ScTaP in Pnma by DFT (r2SCAN) → resistivity times mean free path along worst axis 46.2 ×10⁻¹⁶ Ω m²
NiRuRhIr in R3m by DFT (r2SCAN) → resistivity times mean free path along worst axis 11.3 ×10⁻¹⁶ Ω m²
MgPd2Ag6 in C2/m by DFT (r2SCAN) → resistivity times mean free path along worst axis 12.5 ×10⁻¹⁶ Ω m²
SrFe2P2 in I4/mmm by DFT (r2SCAN) → resistivity times mean free path along worst axis 102 ×10⁻¹⁶ Ω m²